MS-B86bl predicts that cubic Ti3SnO (Pm-3m, no. 221) has a near-Fermi-level density of states (DOS, window half-width ≈ 0.2 eV) of 0.817 states/eV per atom, a spin polarisation in the vicinity of the Fermi level of -14.04 % and a max. atomic spin moment m_s of 0.757 μB.